| Compound | Space group | Functional | Result |
|---|---|---|---|
| orthorhombic Y6ZnS4 | Cmcm | r2SCAN meta-GGA | interband part of Im ε(ω) at a photon energy of 0.5 eV 59; interband part of Im ε(ω) at a photon energy of 0.75 eV 36; interband part of Im ε(ω) at a photon energy of 1 eV 26; interband part of Im ε(ω) at a photon energy of 1.25 eV 21; interband part of Im ε(ω) at a photon energy of 1.5 eV 18; interband part of Im ε(ω) at a photon energy of 2 eV 9.5 |
| orthorhombic CoPd2S4 | Imma | r2SCAN meta-GGA | interband part of Im ε(ω) at a photon energy of 3 eV 13; interband part of Im ε(ω) at a photon energy of 5 eV 3.5 |
| rhombohedral SrMg2Au4Al | R-3m | r2SCAN meta-GGA | E_form -0.6 eV per atom |
| monoclinic VPdAu | C2/c | r2SCAN meta-GGA | electronic density of states at the Fermi level N(EF) 0.53 per eV per atom |